compound; symmetry; theory; result; observed
monoclinic Ca₇N₁₀; #12; r²SCAN; "ρ 2.72 g/cm^3; energy above the lowest-energy combination of other phases 25 meV/atom; cohesive energy E_c 4.40 eV atom⁻¹"; -
trigonal Ti₄Au₂C₂N; #164; r²SCAN; "ρ 9.22 g/cm^3; energy above the lowest-energy combination of other phases 29 meV/atom; cohesive energy E_c 6.10 eV atom⁻¹; total density of states (TDOS) at E_F 0.64 per eV per atom"; -
monoclinic Na₄CuCl₅; #12; r²SCAN; "ρ 2.48 g/cm^3; energy above the lowest-energy combination of other phases 26 meV/atom; cohesive energy E_c 3.24 eV atom⁻¹"; -
tetragonal TaNi₂Os; #123; r²SCAN; "ρ 15.54 g/cm^3; cohesive energy E_c 6.55 eV atom⁻¹; total density of states (TDOS) at E_F 0.705 per eV per atom"; -
monoclinic zirconium(IV) chloride (ZrCl₄); #14; r2SCAN+rVV10; "ρ 2.91 g/cm^3; energy above the lowest-energy combination of other phases 17 meV/atom; cohesive energy E_c 4.39 eV atom⁻¹"; ZrCl4 (P2/c): density 2.8 g/cm³ (298 K), cohesive energy 4.28 eV per atom (heats of formation)
Si3N4; C2/m; GGA-PBEsol; "ρ 2.98 g/cm^3; energy above the lowest-energy combination of other phases 89 meV/atom"; Si3N4 (phase not stated): density 3.18 g/cm³ (whiskers)
Ba3Ga2WO9; P-3m1; r²SCAN; "ρ 7.53 g/cm^3; energy above the lowest-energy combination of other phases 48 meV/atom; cohesive energy E_c 5.69 eV atom⁻¹"; -
Ba20Ca20Mg19Si3P38; Cm; LAK; "ρ 3.26 g/cm^3; energy above the lowest-energy combination of other phases 30 meV/atom"; -
monoclinic CdZn₃O₄; #4; r²SCAN; "ρ 6.04 g/cm^3; energy above the lowest-energy combination of other phases 28 meV/atom; cohesive energy E_c 3.59 eV atom⁻¹"; -
monoclinic WMoO₆; #4; r2SCAN+U; ρ 5.90 g/cm^3; -
Sr4Cd2As2Se3; P-3m1; r2SCAN+rVV10; "ρ 5.16 g/cm^3; energy above the lowest-energy combination of other phases 1 meV/atom; cohesive energy E_c 3.90 eV atom⁻¹"; -
MgZr3Al3; P-6m2; r²SCAN; "ρ 4.60 g/cm^3; energy above the lowest-energy combination of other phases 119 meV/atom; cohesive energy E_c 4.57 eV atom⁻¹; total density of states (TDOS) at E_F 0.58 per eV per atom"; -
orthorhombic CsRbBa₂Hf₂Ta₂O₁₂; #51; r²SCAN; "ρ 7.63 g/cm^3; energy above the lowest-energy combination of other phases 50 meV/atom; cohesive energy E_c 6.63 eV atom⁻¹"; -
hexagonal Ba₃Ca₄H₁₂Cl₂; #174; r²SCAN; "ρ 3.27 g/cm^3; energy above the lowest-energy combination of other phases 66 meV/atom; cohesive energy E_c 3.09 eV atom⁻¹"; -
tetragonal NaLiSr₄Co₁₆Al₁₂Si₄; #99; r²SCAN; "ρ 4.88 g/cm^3; energy above the lowest-energy combination of other phases 26 meV/atom; cohesive energy E_c 4.32 eV atom⁻¹; total density of states (TDOS) at E_F 0.25 per eV per atom"; -
monoclinic LiBa₂₄N₈F₂₃; #8; r2SCANh; ρ 4.92 g/cm^3; -
trigonal Zr₂₁Si₆C₆N₂₂; #164; GGA-PBEsol; "ρ 6.48 g/cm^3; energy above the lowest-energy combination of other phases 31 meV/atom; total density of states (TDOS) at E_F 0.10 per eV per atom"; -
Sc4NiSb4; P-43m; r²SCAN; "ρ 5.70 g/cm^3; energy above the lowest-energy combination of other phases 44 meV/atom; cohesive energy E_c 4.47 eV atom⁻¹; total density of states (TDOS) at E_F 0.19 per eV per atom"; -
cubic Zr₁₅WN₁₆; #229; r²SCAN; "ρ 7.74 g/cm^3; cohesive energy E_c 7.12 eV atom⁻¹; total density of states (TDOS) at E_F 0.26 per eV per atom"; -
rhombohedral SnV₆O₁₂; #148; r²SCAN; "ρ 5.39 g/cm^3; energy above the lowest-energy combination of other phases 69 meV/atom; cohesive energy E_c 5.92 eV atom⁻¹; total density of states (TDOS) at E_F 0.34 per eV per atom"; -
tetragonal SrLa₃AlN₃; #107; r²SCAN; "ρ 5.60 g/cm^3; cohesive energy E_c 5.11 eV atom⁻¹; total density of states (TDOS) at E_F 0.287 per eV per atom"; -
rhombohedral Hf₂TeI₂; #160; rev-vdW-DF2; "ρ 8.98 g/cm^3; energy above the lowest-energy combination of other phases 59 meV/atom; total density of states (TDOS) at E_F 0.07 per eV per atom"; -
triclinic CsSn₁₅Te₁₅F; #1; r2SCAN+rVV10; "ρ 6.05 g/cm^3; cohesive energy E_c 3.23 eV atom⁻¹"; -
monoclinic Na₂As₇Te₁₂; #12; r²SCAN; "ρ 5.79 g/cm^3; energy above the lowest-energy combination of other phases 83 meV/atom; cohesive energy E_c 2.45 eV atom⁻¹; total density of states (TDOS) at E_F 0.30 per eV per atom"; -